AsRuO3 [R3m], +1.6% biaxial strain in the (0001) plane, other dimensions held / LDA / nearest-neighbor distance averaged over all atoms: 1.891 Å / minimum first-shell distance around Ru: 2.000 Å / distance from Ru to its farthest first-shell neighbor: 2.059 Å